a free-standing (100) film of 6 cation layers cut from cubic (fluorite, Fm-3m) CeO2, with 1 H2O taken up on each face per 29 Å² cell | r²SCAN+rVV10 (remark: not checked against measurements) | energy relative to the bulk cubic (fluorite, Fm-3m) phase and free H2O at 0 K 285.6 meV per cation